Simulation summary

1. tetragonal CoTl3Cl5 [No. 140], neutral Tl monovacancy (V_Tl) (10-fold site), 36 atoms per supercell: hybrid DFT (HSE06) cell spin magnetic moment 13 Bohr magnetons
2. rhombohedral ScAcO3 [No. 167], neutral Ac monovacancy (V_Ac), 40 atoms per supercell: DFT (r2SCAN) cell spin magnetic moment 3 Bohr magnetons, largest local spin magnetic moment μ_spin 0.227 Bohr magnetons